DFT results

MgCu8In3 (R3m) / r²SCAN / mean Bader charge (Mg): 1.61 e / mean Bader charge (Cu): -0.31 e / mean Bader charge (In): 0.29 e
Rb6Au3O (R-3, rhombohedral) / r²SCAN / mean Bader charge (Rb): 0.73 e / mean Bader charge (Au): -0.97 e / mean Bader charge (O): -1.48 e
PdPtSbO6 (C2/c, monoclinic) / r²SCAN / mean Bader charge (Pd): 1.38 e / mean Bader charge (Pt): 1.68 e / mean Bader charge (Sb): 3.01 e / mean Bader charge (O): -1.01 e
Ti2Mn2RuIrSi2 (P-4m2, tetragonal) / r²SCAN / mean Bader charge (Ti): 1.39 e / mean Bader charge (Mn): -0.03 e / mean Bader charge (Ru): -1.21 e / mean Bader charge (Ir): -1.77 e / mean Bader charge (Si): 0.13 e
HgBeSe2 (P-4m2, tetragonal) / r²SCAN / mean Bader charge (Hg): 0.43 e / mean Bader charge (Be): 1.64 e / mean Bader charge (Se): -1.03 e
C16H18ClNO (P-1) / r²SCAN+rVV10 / mean Bader charge (C): 0.12 e / mean Bader charge (H): 0.05 e / mean Bader charge (O): -1.26 e / mean Bader charge (N): -1.26 e / mean Bader charge (Cl): -0.25 e
Sc4GaC2As (P-6m2, hexagonal) / r²SCAN / mean Bader charge (Sc): 1.67 e / mean Bader charge (Ga): -1.12 e / mean Bader charge (C): -2.19 e / mean Bader charge (As): -1.18 e
V8Pt (I4/mmm, tetragonal) / r²SCAN / mean Bader charge (V): 0.23 e / mean Bader charge (Pt): -1.83 e
CaRu2CP (Cmcm, orthorhombic) / r²SCAN / mean Bader charge (Ca): 1.43 e / mean Bader charge (Ru): 0.07 e / mean Bader charge (C): -0.99 e / mean Bader charge (P): -0.58 e
CaSn5 (Immm, orthorhombic) / r²SCAN / mean Bader charge (Ca): 1.39 e / mean Bader charge (Sn): -0.28 e
Pt3AgGa2 (P4/mmm, tetragonal) / r²SCAN / mean Bader charge (Pt): -0.67 e / mean Bader charge (Ag): 0.21 e / mean Bader charge (Ga): 0.90 e
Y12MgNi6 (Im-3, cubic) / r²SCAN / mean Bader charge (Mg): -1.62 e / mean Bader charge (Ni): -1.85 e
CaHfZn2 (P4/mmm, tetragonal) / r²SCAN / mean Bader charge (Ca): 1.29 e / mean Bader charge (Hf): 1.15 e / mean Bader charge (Zn): -1.22 e
V4Mo3Pt (P4/mmm) / r²SCAN / mean Bader charge (V): 0.84 e / mean Bader charge (Mo): -0.49 e / mean Bader charge (Pt): -1.87 e
CaTiIr2Al (I-4m2, tetragonal) / r²SCAN / mean Bader charge (Ca): 1.42 e / mean Bader charge (Ti): 1.43 e / mean Bader charge (Ir): -2.37 e / mean Bader charge (Al): 1.90 e
YGa2 (I41/amd) / r²SCAN / mean Bader charge (Y): 1.65 e / mean Bader charge (Ga): -0.82 e